* NiCu3O6 (space group Cmmm), N substituting for O (4-fold site), sublattice concentration 1/18: DFT-r2SCAN (remark: doubtful: the cell's symmetry or starting geometry may have kept it from a lower structure) DOS within ~0.4 eV of E_F 0.324 states/eV per atom, degree of spin polarisation around E_F -31.35 %, net spin magnetisation per cell 5.966 μB, highest spin magnetic moment among all atomic sites 0.855 μB
* Li4OBr2 (space group I4/mmm), Mg substituting for Li (10-fold site), 1 in 36: DFT-HSE06 lattice parameter a 3.908 Å, length of lattice vector c 14.17 Å, mean dopant-site bond length (CN = 2) 1.984 Å, relative change in mean atomic volume 2.839 %
* BaPdSn3 (space group I4mm), (1 0 0) surface plane, thickness t = 4.9 Å: vdW-DF-cx DOS within ~0.2 eV of E_F 0.851 states/eV per atom
* TiPt2Zn2 (space group C2/m), (1 1 0) surface plane, thickness t = 9.8 Å: HSEsol DOS within ~0.2 eV of E_F 0.494 states/eV per atom
* CoPtNi6 (space group P-6m2): PBEsol+DMFT largest persistent d-electron local moment in the paramagnet 1.521 μB, maximum instantaneous local moment of a d shell 1.853 μB
* MgHfZrPd (space group P4mm), (1 1 0) surface plane, thickness t = 13.8 Å: DFT-PBEsol WF 3.92 eV
* BaLaSb (space group I4/mmm), Sn substituting for Sb, sublattice concentration 1/10: DFT-PBEsol DOS within ~0.4 eV of E_F 1.085 states/eV per atom
* CaMgAg4Au (space group I-4m2): BEEF-vdW computed bandgap 0.00 eV
* MgCdS2 (space group Cm), (010) surface, 4.1 Å film: TASK electron affinity χ 2.26 eV
* Hf2TiRh3 (space group P4/mmm), (1 1 0) surface plane, thickness t = 8.7 Å: DFT-r2SCAN ⟨d_NN⟩ 2.667 Å, slab thickness between the outermost nuclei 6.898 Å, min. internuclear distance 2.527 Å
* V2PtSi2 (space group P4/mbm), Mo substituting for vanadium, sublattice concentration 1/12: DFT-PBEsol energy of substitution 0.56 eV
* Al2BP2As (space group P3m1), (11-20) surface plane, thickness t = 7.4 Å: PBEsol+D3(BJ) electron affinity χ 4.35 eV
* Zr4I8Br3Cl (space group Cm): r2SCAN+D3(BJ) enthalpy of formation -1.55 eV/atom
* UPt3 (space group P63/mmc), (0001) surface plane, thickness t = 9.9 Å: DFT-r2SCAN DOS within ~0.2 eV of E_F 0.846 states/eV per atom, degree of spin polarisation around E_F 72.37 %, highest spin magnetic moment among all atomic sites 2.112 μB
* TiCoSi (space group P21/m): DFT-HSE06 computed bandgap 0.00 eV
* TiNi2Cu (space group Pmmn), (001) surface, 8.7 Å film: DFT-HSE06 (remark: doubtful: it includes the strain energy of another functional's geometry) surface energy γ 2.16 J/m2
* InGeTe3 (space group P-31m), sheet, 4 layers: HSE12 (remark: doubtful) direction-averaged hole mass m_h (harmonic mean) 0.261 m_e
* HfTiSnS6 (space group Cm), two-dimensional (2D) nanosheet, thickness of 2 layers: TASK direction-averaged hole mass m_h (harmonic mean) 0.497 m_e
* MgPbSSe (space group P-6m2), (11-20) surface, 10.0 Å film: HISS computed direct band gap 1.895 eV
* Nb2C (niobium hemicarbide) (space group P-3m1), Na substituting for Nb, sublattice concentration 1/18: DFT-PBEsol energy of substitution 4.06 eV
* Ta2Ru3Al (space group P4/mmm), (1 0 1) surface plane, thickness t = 8.8 Å: DFT-HSE06 computed bandgap 0.00 eV
* corundum-type Ti2O3 (space group R-3c), (11-20) surface, 10.1 Å film: r2SCAN+D3(BJ) electron affinity χ 3.76 eV
* CuNi2GeO6 (space group R3), neutral Ni monovacancy (site 1 of 2), 40-site supercell: DFT-r2SCAN avg. 1NN radial relaxation around the defect (+ outward, − inward) 0.136 Å, largest displacement of a host atom 0.191 Å
* Pt4Si (space group P4/nmm), (100) surface, 3.9 Å film: DFT-HSE06 (remark: doubtful) DOS within ~0.2 eV of E_F 0.415 states/eV per atom
* Rb2TiCl4Br2 (space group I4/mmm), (1 0 0) surface plane, thickness t = 14.3 Å: r2SCAN+D3(BJ)-ATM surface energy γ 0.18 J/m2
* PdSe6I2 (space group P-1), two-dimensional (2D) nanosheet, 1 monolayer: r2SCAN+D3(BJ)-ATM E_vac − E_VBM 5.76 eV
* TaW2Mo8 (space group C2/m), (110) surface, 12.4 Å film: DFT-HSE06 DOS within ~0.2 eV of E_F 0.521 states/eV per atom
* ordered Sr0.375Ca0.625 (space group R-3m), (11-20) surface plane, thickness t = 10.0 Å: TM (remark: doubtful) DOS within ~0.2 eV of E_F 1.567 states/eV per atom
* RbBaBr3 (space group Pmmn), (1 0 0) surface plane, thickness t = 4.9 Å: DFT (LDA) (remark: doubtful: it includes the strain energy of another functional's geometry) surface energy γ 0.24 J/m2
* La3Cu (space group P4/mmm), (1 1 0) surface plane, thickness t = 7.7 Å: DFT (LDA) WF 3.03 eV
* Au2Al (space group Pnma), (100) surface, 10.2 Å film: DFT-PBEsol computed bandgap 0.00 eV [observed: bulk Au2Al (phase not stated): band gap = 0 eV (metallic, no gap)]
* Y3Ir2RhZn3 (space group P-62m), Pd substituting for Ir, 8.33% Pd-doped: DFT-r2SCAN lattice parameter a 7.077 Å, length of lattice vector c 3.921 Å, mean dopant-site bond length (CN = 9) 2.886 Å, relative change in mean atomic volume 0.189 %